Formula & Symmetry & experimental value & Method & Result \\
\hline
hexagonal lithium iodate & - & density 4.5 g/cm³ (α, hexagonal, 293 K) & r²SCAN+U & density 4.52 g/cm³; energy above competing phases -66 meV/atom \\
monoclinic ordered AgGaTe0.5S1.5 & C2 & - & DFT (r2SCAN) & volume 23.5 Å³ per atom \\